First-principles data

Compound & Symmetry & Case & Method & Remark & Result \\
\hline
Sr3Ru2SnO9 (strontium ruthenium tin oxide) & P4/mmm & -1% equibiaxial strain in (110) & MACE-MPA-0 (machine-learned potential) & - & energy relative to the unstrained cell 2.154 meV/atom; mean in-plane stress, positive in tension -2.665 GPa \\
CaBi2Pb intermetallic & P4/mmm & +1% strain along the [100] axis, no transverse cell relaxation & DFT-PBEsol & - & calculated band gap 0.00 eV \\
ordered MgSe0.4Te0.6 & Cm & - & r2SCAN+D4 & doubtful: it includes the strain energy of another functional's geometry & formation energy -1.21 eV per atom \\
Ta3W2C5 & C2/m & - & PET-OMat-S (machine-learned potential) & without LO-TO splitting & highest zone-center phonon 653 cm⁻¹ \\
CaMn2Ga2 & I4/mmm & - & DFT-PBE & - & magnetic moment 1.10 μB per atom \\
GeSc2Se2Te2 & Imm2 & - & DFT-PBEsol & doubtful: the gap is so narrow that the bands may be inverted & electron effective mass 0.39 electron masses \\
TaSiC2 & P3m1 & P3m1 ordering, 38% unlike pairs & DFT-PBE & doubtful: it includes the strain energy of another functional's geometry & energy relative to the P63mc order -39.54 meV/atom \\
ordered In0.5Al0.5P0.5Sb0.5 & R3m & - & DFT (LDA) & - & formation energy -0.17 eV per atom \\